Computed values

CdTeMoO₆ (P4̄2₁m), under biaxial strain of -1% in the (001) plane
functional: PBE+D3(BJ)
energy relative to the unstrained cell: 1.555 meV/atom
mean in-plane stress, positive in tension: -1.774 GPa

LiBiPb2O6 (R3), -1.5% biaxial strain in the (0001) plane
functional: PBEsol
volume: 13.7 Å³ per atom

CuPt-type In₀.₅Ga₀.₅P, under biaxial strain of +3% in the (0001) plane
functional: GLLB-SC
calculated band gap: 1.15 eV
observed: unstrained In0.5Ga0.5P (CuPt-ordered, R3m): band gap = 1.85 eV (298 K, ordered alloy, smallest gap observed)

CsWN2F (P4/mmm)
functional: rSCAN
density of states within about 0.2 eV of the Fermi level: 0.386 states/eV per atom

PbHgSe₂ (P3m1)
functional: LAK
hole mass (harmonic mean over directions): 0.556 m_e

GaLi₂Sr (R3̄m)
functional: PET-OMat-S (machine-learned potential)
volume: 24.6 Å³ per atom

NiMnP (P6̄2m)
functional: LDA
density of states within about 0.2 eV of the Fermi level: 0.665 states/eV per atom
spin polarisation near the Fermi level: -61.61 %
largest spin moment on one atom: 2.214 μB

YSc3As4 (R-3m)
functional: PET-OMAD-S (machine-learned potential)
lowest optical phonon at the zone centre (negative if imaginary): 88.74 cm⁻¹